- α-cristobalite SiO2(101) with 4.9 single silanols per nm², band of the antisymmetric Hf-Cl stretch of Cl bonded to Hf (one mode per cell) at the reacting site after the step Y-O-H* + HfCl4 → Y-O-HfCl3* + HCl (earlier: YCp3 binds at O-H and loses Cp as CpH, then H2O replaces the grafted group's Cp with OH, releasing CpH (twice)), 1.6 nm² cell: PBEsol (remark: not checked against measurements; another conformer than in r2SCAN+rVV10; one OH had gained or lost an atom beforehand, which the equation doesn't show; the product may have lower forms; less sure, as it couples to atoms that were held) absolute IR intensity A per cell (E-field perpendicular to the surface) 4.2 km/mol